Simulation summary

At the B2GP-PLYP-D3(BJ)//ωB97X-D3(BJ) level, the gas-phase dissociative electron attachment e⁻ + Ru(allyl)I(CO) → Ru(allyl)I⁻ + CO (remark: not checked against measurements) shows a thermochemical threshold energy at 0 K of 0.43 eV.

At the ωB97M-V//ωB97X-D3(BJ) level, the gas-phase dissociative ionization e⁻ + In(MeCp)Me → InMe⁺ + MeCp + 2 e⁻ (remark: not checked against measurements) shows a thermochemical threshold energy at 0 K of 8.48 eV.

At the PBE0-D3(BJ)//ωB97X-D3(BJ) level, the gas-phase dissociative ionization e⁻ + GaMe2(AsH3) → GaMe(AsH3)⁺ + CH3 + 2 e⁻ (remark: not checked against measurements) shows a thermochemical threshold energy at 0 K of 8.49 eV.

At the ωB97M-V//ωB97X-D3(BJ) level, CClBr2⁺ formation from gas-phase CCl2Br2 (e⁻ + CCl2Br2 → CClBr2⁺ + Cl + 2e⁻) shows a thermochemical threshold energy at 0 K of 10.78 eV.

According to r2SCAN-D4//ωB97X-D3(BJ), the gas-phase ion-pair formation e⁻ + WHCl2 → WCl2⁺ + H⁻ + e⁻ (remark: not checked against measurements) has a thermochemical threshold energy at 0 K of 10.19 eV.

According to r2SCAN-D4//ωB97X-D3(BJ), the gas-phase dissociative ionization e⁻ + TiF2(NMe2) → TiF2⁺ + NMe2 + 2 e⁻ (remark: not checked against measurements) has a thermochemical threshold energy at 0 K of 11.53 eV.

At the r2SCAN-D4//ωB97X-D3(BJ) level, the gas-phase dissociative electron attachment e⁻ + Te(SiMe3)Cl → Te(SiMe3)⁻ + Cl (remark: not checked against measurements) shows a thermochemical threshold energy at 0 K of 0.45 eV.

According to PBE0-D3(BJ)//ωB97X-D3(BJ), the gas-phase dissociative ionization e⁻ + ZnCl(OPh) → ZnCl⁺ + OPh + 2 e⁻ (remark: not checked against measurements) has a thermochemical threshold energy at 0 K of 11.72 eV.

At the PBE0-D3(BJ)//ωB97X-D3(BJ) level, the electron-attachment-induced fragmentation of vapor-phase CrO2Cl into CrOCl⁻ and neutral O (remark: not checked against measurements; the double hybrid and the other functionals disagree) shows a thermochemical threshold energy at 0 K of 2.28 eV.

According to PBE0-D3(BJ)//ωB97X-D3(BJ), the electron-attachment-induced fragmentation of vapor-phase SbF2Br into SbFBr⁻ and neutral F (remark: not checked against measurements; a ground state's spin is unsure) has a thermochemical threshold energy at 0 K of 2.97 eV.

At the B2GP-PLYP-D3(BJ)//ωB97X-D3(BJ) level, the electron-attachment-induced fragmentation of vapor-phase BClI into BCl⁻ and neutral I (remark: not checked against measurements) shows a thermochemical threshold energy at 0 K of 2.03 eV.

According to r2SCAN-D4//ωB97X-D3(BJ), the gas-phase ion-pair formation e⁻ + Ta(NEt)F3 → TaF3⁻ + NEt⁺ (rearranged) + e⁻ (remark: not checked against measurements) has a thermochemical threshold energy at 0 K of 11.95 eV.

At the PBE0-D3(BJ)//ωB97X-D3(BJ) level, the gas-phase DEA channel SiCl3(OSiH3) + e⁻ → SiCl3 + SiH3O⁻ (remark: not checked against measurements) shows a thermochemical threshold energy at 0 K of 2.44 eV.

According to ωB97M-V//ωB97X-D3(BJ), the gas-phase dissociative electron attachment e⁻ + MgHEt → MgH⁻ + C2H5 (remark: not checked against measurements) has a thermochemical threshold energy at 0 K of 1.63 eV.

At the CCSD(T)//ωB97X-D3(BJ) level, the gas-phase dissociative ionization e⁻ + Si2Me6 → SiMe2(SiMe3) + CH3⁺ + 2 e⁻ (remark: not checked against measurements) shows a thermochemical threshold energy at 0 K of 13.55 eV.

According to CCSD(T)//ωB97X-D3(BJ), the electron-attachment-induced fragmentation of vapor-phase SnOCl2 into SnOCl⁻ and neutral Cl (remark: not checked against measurements) has a thermochemical threshold energy at 0 K of -0.47 eV.